Simulation summary

| compound | symmetry | system | method | remark | result |
|---|---|---|---|---|---|
| CsRbMn2Br6 | P-6m2 | - | r2SCAN | not the ground state | G_Hill 4.11 GPa; modulus of elasticity (Hill average) 11.32 GPa; maximum spin magnetic moment on a single atom 4.596 Bohr magnetons; mixing energy relative to CsMnBr3 and RbMnBr3 in the P63/mmc structure 1.003 meV per atom; Poisson's ratio (Hill) 0.378 |
| (10-10) Rh3MgCa2 surface | P6_3/mmc | d_slab = 9.5 Å | HSE06 | - | density of states N(E) averaged over approximately E_F ± 0.2 eV 0.412 states/eV per atom |